DFT results

monoclinic CuGaW2O8 [C2/c, monoclinic], +2% biaxial (100) strain at constant perpendicular cell length by PBE0 → calculated minimum vertical band gap 2.680 eV
tetragonal hafnia [P42/mnm, tetragonal], fixed TiO2 cell by r²SCAN+rVV10 → calculated minimum vertical band gap 4.838 eV; vs experiment: unstrained HfO2 (phase not stated): smallest direct gap 5.9 eV
tetragonal Ca3BN3 [P4/mmm, tetragonal], uniaxial strain ∥ [100]: +1.5% by DFT-LDA → calculated minimum vertical band gap 0.478 eV
dolomite CaMgC2O6 [R-3, rhombohedral], -3.6% equibiaxial strain in (0001) by GW (G0W0@PBE) → calculated minimum vertical band gap 8.878 eV